Computed values

Formula; Space group; System; Theory; Remark; Result
monoclinic Cd2ZnTe3; #5; -; DFT-r2SCAN; -; harmonic average of the effective mass of holes over crystal directions 0.234 m₀
cubic HfS2; #227; (001) facet, 7.7 Å film; r2SCAN+D3(BJ); -; conduction band minimum below the vacuum level 4.95 eV
Bi5SbS3Te6; Cm; sheet, 1 layer; rVV10; doubtful; ionization potential 5.32 eV
K2NaBP2; C2/m; neutral K vacancy (8-fold site), 36-atom cell; DFT-HSE06; doubtful: the k-mesh, or the interpolation on it, may be too coarse; "computed max. energy gap near EF 2.171 eV; total magnetization of the cell 1 μ_B; maximum local spin moment 0.058 μ_B"
rhombohedral Hf2PtNiSi2; #160; (11-20) facet, 4.2 Å film; DFT (LDA); doubtful: it includes the strain energy of another functional's geometry; surface energy γ 2.34 J m-2
rhombohedral TiNbC; #160; -; revTPSS; -; D(E) averaged from about 0.4 eV below to about 0.4 eV above EF 0.730 states/eV per atom
DySBr; Pmmn; sheet, 2 layers; rVV10; -; "mean NN distance 2.775 angstrom; height difference Δz between the highest and lowest atoms 14.25 angstrom; mean interlayer d-spacing 7.980 angstrom"
monoclinic AmI2; #14; -; MVS; -; net spin moment 2.33 μB/atom
orthorhombic Ru5AuGa6; #71; (001) facet, 12.7 Å film; DFT-PBEsol; -; D(E) averaged from about 0.2 eV below to about 0.2 eV above EF 0.763 states/eV per atom
trigonal LaIrCoO6; #149; (11-20) facet, 5.0 Å film; DFT-r2SCAN; -; conduction band minimum below the vacuum level 5.35 eV
monoclinic ZrSe3; #11; point defect W_Zr, 1 in 12; DFT-HSE06; doubtful: it includes the strain energy of another functional's geometry; substitution energy 5.26 eV
HgZn7S7Te; Pm; -; DFT-r2SCAN; -; ΔEf -0.81 eV per atom